amorphous SiO<sub>2</sub> surface carrying 4.1 × 10¹⁴ OH/cm², band of the symmetric Si-O stretch of O bonded to C and Si (mixed with the symmetric Si-O stretch of O bonded to two Si; motion of the slab's own bonds; one mode per cell) at the reacting site after the step O-H* + Si(nPr)(OMe)3 → O-Si(OMe)3* + C3H8, 1.5 nm² cell; PBEsol (remark: one small patch, and a learned potential made the glass; the product may have lower forms); mean length of the stretching bonds: 1.635 Å